Computed values

Crystal & Space group & System & Functional & Remark & Maximum zone-center phonon frequency (no LO-TO splitting) [1/cm] \\
\hline
HgZn4Te5 & I-4m2 & at 6 GPa & HSE & without LO-TO splitting & 220 \\
tetragonal CdRb2F2I2 & I4/mmm, #139 & -1% (001) biaxial strain & SOGGA & without LO-TO splitting & 239 \\